According to DFT-r2SCAN, Ni1 Pd2 (Immm) has a N_3d(EF) of Ni in states/(eV·Ni atom) of 0.90 and a N_4d(EF) of Pd in states/(eV·Pd atom) of 0.59.

According to r2SCAN+rVV10, Ba6IrN (C2/m) has a N_5d(EF) of Ba in states/(eV·Ba atom) of 0.50, a N_5d(EF) of Ir in states/(eV·Ir atom) of 0.051 and a N_2p(EF) of N in states/(eV·N atom) of 0.23.

According to DFT-r2SCAN, Sr8CuGa2 (C2/m) has a N_4d(EF) of Sr in states/(eV·Sr atom) of 0.48, a N_3d(EF) of Cu in states/(eV·Cu atom) of 0.029, a N_4s(EF) of Ga in states/(eV·Ga atom) of 0.019 and a N_4p(EF) of Ga in states/(eV·Ga atom) of 0.61.

According to DFT-r2SCAN, Co1 Fe1 Hf2 In2 Ir2 (P-4m2) has a N_5d(EF) of Hf in states/(eV·Hf atom) of 0.27, a N_3d(EF) of Fe in states/(eV·Fe atom) of 0.63, a N_3d(EF) of Co in states/(eV·Co atom) of 0.16, a N_5d(EF) of Ir in states/(eV·Ir atom) of 0.24, a N_5s(EF) of In in states/(eV·In atom) of 0.019 and a N_5p(EF) of In in states/(eV·In atom) of 0.17.

At the DFT-r2SCAN level, Ba6 Pt1 S1 (R-3) shows a N_5d(EF) of Ba in states/(eV·Ba atom) of 0.37, a N_5d(EF) of Pt in states/(eV·Pt atom) of 0.045 and a N_3p(EF) of S in states/(eV·S atom) of 0.059.

According to DFT-r2SCAN, Al8 Co4 Sc1 (I4/mmm) has a N_3d(EF) of Sc in states/(eV·Sc atom) of 0.63, a N_3d(EF) of Co in states/(eV·Co atom) of 0.96 and a N_3p(EF) of Al in states/(eV·Al atom) of 0.24.

At the DFT-r2SCAN level, Ca5 Mg2 Sr4 (P2/m) shows a N_4d(EF) of Sr in states/(eV·Sr atom) of 0.75 and a N_3d(EF) of Ca in states/(eV·Ca atom) of 0.48.

At the DFT-r2SCAN level, Cu5 Ni1 Pd6 (Cmmm) shows a N_3d(EF) of Ni in states/(eV·Ni atom) of 0.66, a N_4d(EF) of Pd in states/(eV·Pd atom) of 0.21 and a N_3d(EF) of Cu in states/(eV·Cu atom) of 0.17.

According to DFT-r2SCAN, Cr1 Ni3 Rh2 (C2/m) has a N_3d(EF) of Cr in states/(eV·Cr atom) of 1.13, a N_3d(EF) of Ni in states/(eV·Ni atom) of 1.26 and a N_4d(EF) of Rh in states/(eV·Rh atom) of 0.96.

At the DFT-r2SCAN level, Cu1 Ni3 Pd4 (C2/m) shows a N_3d(EF) of Ni in states/(eV·Ni atom) of 1.16, a N_4d(EF) of Pd in states/(eV·Pd atom) of 0.46 and a N_3d(EF) of Cu in states/(eV·Cu atom) of 0.19.

According to DFT-r2SCAN, Ag1 Sr6 Zn1 (I4/mmm) has a N_4d(EF) of Sr in states/(eV·Sr atom) of 0.56, a N_4d(EF) of Ag in states/(eV·Ag atom) of 0.033 and a N_3d(EF) of Zn in states/(eV·Zn atom) of 0.004.

At the DFT-r2SCAN level, C3 Cr2 Y2 (C2/m) shows a N_4d(EF) of Y in states/(eV·Y atom) of 0.36, a N_3d(EF) of Cr in states/(eV·Cr atom) of 0.56 and a N_2p(EF) of C in states/(eV·C atom) of 0.082.

At the DFT-r2SCAN level, Co9 Mg1 Y2 (R3m) shows a N_4d(EF) of Y in states/(eV·Y atom) of 0.44 and a N_3d(EF) of Co in states/(eV·Co atom) of 0.64.

According to r2SCAN+rVV10, Sr2Ga (I4/mmm) has a N_4d(EF) of Sr in states/(eV·Sr atom) of 0.33, a N_4s(EF) of Ga in states/(eV·Ga atom) of 0.031 and a N_4p(EF) of Ga in states/(eV·Ga atom) of 0.42.

According to DFT-r2SCAN, Bi1 Ni2 Sc5 (I4/mcm) has a N_3d(EF) of Sc in states/(eV·Sc atom) of 0.99, a N_3d(EF) of Ni in states/(eV·Ni atom) of 0.30, a N_6s(EF) of Bi in states/(eV·Bi atom) of 0.012 and a N_6p(EF) of Bi in states/(eV·Bi atom) of 0.16.

According to DFT-r2SCAN, Ca1 Sr1 Zn1 (I4mm) has a N_4d(EF) of Sr in states/(eV·Sr atom) of 0.69, a N_3d(EF) of Ca in states/(eV·Ca atom) of 0.60 and a N_3d(EF) of Zn in states/(eV·Zn atom) of 0.005.

According to DFT-r2SCAN, Co1 Ga4 Ir5 (P4/mmm) has a N_3d(EF) of Co in states/(eV·Co atom) of 1.18, a N_5d(EF) of Ir in states/(eV·Ir atom) of 0.23, a N_4s(EF) of Ga in states/(eV·Ga atom) of 0.035 and a N_4p(EF) of Ga in states/(eV·Ga atom) of 0.049.

At the r2SCAN+U level, La7AgMn8O23 (Pm) shows a N_4d(EF) of Ag in states/(eV·Ag atom) of 0.003, a N_5d(EF) of La in states/(eV·La atom) of 0.007, a N_4f(EF) of La in states/(eV·La atom) of 0.003, a N_3d(EF) of Mn in states/(eV·Mn atom) of 0.22 and a N_2p(EF) of O in states/(eV·O atom) of 0.068.

According to DFT-r2SCAN, SrRh2O4 (I41) has a N_4d(EF) of Sr in states/(eV·Sr atom) of 0.040, a N_4d(EF) of Rh in states/(eV·Rh atom) of 0.69 and a N_2p(EF) of O in states/(eV·O atom) of 0.19.

At the DFT-r2SCAN level, ZrNb3S6 (P6322) shows a N_4d(EF) of Zr in states/(eV·Zr atom) of 0.51, a N_4d(EF) of Nb in states/(eV·Nb atom) of 0.077 and a N_3p(EF) of S in states/(eV·S atom) of 0.013.

At the DFT-r2SCAN level, Ba2 Sr1 Zn2 (Cmmm) shows a N_5d(EF) of Ba in states/(eV·Ba atom) of 0.94, a N_4d(EF) of Sr in states/(eV·Sr atom) of 0.60 and a N_3d(EF) of Zn in states/(eV·Zn atom) of 0.006.

According to DFT-r2SCAN, Ba1 Ca2 Cu1 (P4/mmm) has a N_5d(EF) of Ba in states/(eV·Ba atom) of 0.61, a N_3d(EF) of Ca in states/(eV·Ca atom) of 0.40 and a N_3d(EF) of Cu in states/(eV·Cu atom) of 0.040.

At the DFT-r2SCAN level, Ba6AgP (P-31c) shows a N_5d(EF) of Ba in states/(eV·Ba atom) of 0.63, a N_4d(EF) of Ag in states/(eV·Ag atom) of 0.027 and a N_3p(EF) of P in states/(eV·P atom) of 0.17.

At the DFT-r2SCAN level, ordered Ba0.75Sr0.25 (Cmcm) shows a N_5d(EF) of Ba in states/(eV·Ba atom) of 0.84 and a N_4d(EF) of Sr in states/(eV·Sr atom) of 0.64.

According to r2SCAN+rVV10, Ba2Cu2Si (R-3m) has a N_5d(EF) of Ba in states/(eV·Ba atom) of 0.41, a N_3d(EF) of Cu in states/(eV·Cu atom) of 0.060 and a N_3p(EF) of Si in states/(eV·Si atom) of 0.23.

According to DFT-r2SCAN, Ca4SnAs (P4/mmm) has a N_3d(EF) of Ca in states/(eV·Ca atom) of 0.30, a N_5s(EF) of Sn in states/(eV·Sn atom) of 0.011, a N_5p(EF) of Sn in states/(eV·Sn atom) of 0.046, a N_4s(EF) of As in states/(eV·As atom) of 0.008 and a N_4p(EF) of As in states/(eV·As atom) of 0.029.

At the DFT-r2SCAN level, Al4 Fe7 Zn1 (P-3m1) shows a N_3d(EF) of Fe in states/(eV·Fe atom) of 0.53, a N_3d(EF) of Zn in states/(eV·Zn atom) of 0.018 and a N_3p(EF) of Al in states/(eV·Al atom) of 0.23.

According to DFT-r2SCAN, Ni1 Pd7 (Fm-3m) has a N_3d(EF) of Ni in states/(eV·Ni atom) of 1.01 and a N_4d(EF) of Pd in states/(eV·Pd atom) of 1.06.

At the DFT-r2SCAN level, Ca3 Ge1 (Cmcm) shows a N_3d(EF) of Ca in states/(eV·Ca atom) of 0.15, a N_4s(EF) of Ge in states/(eV·Ge atom) of 0.004 and a N_4p(EF) of Ge in states/(eV·Ge atom) of 0.15.

According to DFT-r2SCAN, Bi1 O2 U2 (I4/mmm) has a N_6s(EF) of Bi in states/(eV·Bi atom) of 0.033, a N_6p(EF) of Bi in states/(eV·Bi atom) of 0.28, a N_6d(EF) of U in states/(eV·U atom) of 0.12, a N_5f(EF) of U in states/(eV·U atom) of 1.33 and a N_2p(EF) of O in states/(eV·O atom) of 0.067.

According to DFT-r2SCAN, Ce1 Si1 Zn1 (P-6m2) has a N_5d(EF) of Ce in states/(eV·Ce atom) of 1.19, a N_4f(EF) of Ce in states/(eV·Ce atom) of 0.89, a N_3d(EF) of Zn in states/(eV·Zn atom) of 0.016 and a N_3p(EF) of Si in states/(eV·Si atom) of 0.13.

At the DFT-r2SCAN level, Ba2 Ni1 Zn2 (R-3m) shows a N_5d(EF) of Ba in states/(eV·Ba atom) of 0.78, a N_3d(EF) of Ni in states/(eV·Ni atom) of 0.54 and a N_3d(EF) of Zn in states/(eV·Zn atom) of 0.013.